DFT results

DFT (r2SCAN) run on chalcopyrite ZnSiAs2 (I-42d), (101) surface, ending in half a plane of As over Zn finished: theoretical forbidden gap width at the crystal surface = 1.17 eV
r2SCAN+rVV10 run on orthorhombic Sr3BiP(001) surface (#62), terminated by 2 Sr over Sr finished: theoretical forbidden gap width at the crystal surface = 0.97 eV
r2SCAN+rVV10 run on K5AuP2 (P63/mmc), (0001) surface, ending in K over P finished: theoretical forbidden gap width at the crystal surface = 0.84 eV
DFT (r2SCAN) run on delafossite CuRhO2 (R-3m), (01-12) surface, ending in O over CuRh finished: theoretical forbidden gap width at the crystal surface = 0.65 eV
DFT (r2SCAN) run on monoclinic double perovskite Sr2ScNbO6(10-1) surface, terminated by O over O and O finished: theoretical forbidden gap width at the crystal surface = 3.18 eV
DFT (r2SCAN) run on La2GaN3 (C2/c), (10-1) surface, ending in LaGa over LaN2 finished: theoretical forbidden gap width at the crystal surface = 2.08 eV
DFT (r2SCAN) run on triclinic CuWO4(221) surface (#2), terminated by 2 O over CuO finished: theoretical forbidden gap width at the crystal surface = 1.40 eV
DFT (r2SCAN) run on orthorhombic ordered Sn0.875Ge0.125O2(100) surface (#71), terminated by 4 O over Sn7GeO8 finished: theoretical forbidden gap width at the crystal surface = 1.17 eV
DFT (r2SCAN) run on orthorhombic MgSe2O5(001) surface (#60), terminated by Se over O finished: theoretical forbidden gap width at the crystal surface = 3.51 eV
DFT (r2SCAN) run on Ta2MoO6 (C2/m), (110) surface, ending in O over O and Ta finished: theoretical forbidden gap width at the crystal surface = 0.47 eV
r2SCAN+rVV10 run on monoclinic KOH·4H2O(11-1) surface (#14), terminated by O over KH3 finished: theoretical forbidden gap width at the crystal surface = 5.25 eV
r2SCAN+rVV10 run on monoclinic TlGaI4(010) surface (#14), terminated by I (out of GaI) over I, I, Ga (out of GaI), I, Tl, Tl, I, GaI, I, I, I, I, GaI and I finished: theoretical forbidden gap width at the crystal surface = 2.82 eV
DFT (r2SCAN) run on orthorhombic ErAsTe(101) surface (#62), terminated by ErTe over Te (remark: 4f levels left out) finished: theoretical forbidden gap width at the crystal surface = 0.36 eV
DFT (r2SCAN) run on YScS3 (Pnma), (100) surface, ending in 2 S over Y finished: theoretical forbidden gap width at the crystal surface = 2.14 eV
r2SCAN+rVV10 run on orthorhombic CuC2N3(100) surface (#63), terminated by CuC2N3 over CuC2N3 finished: theoretical forbidden gap width at the crystal surface = 2.29 eV
DFT (r2SCAN) run on halite (NaCl), (110) surface, terminated by half a plane of NaCl over NaCl finished: theoretical forbidden gap width at the crystal surface = 5.86 eV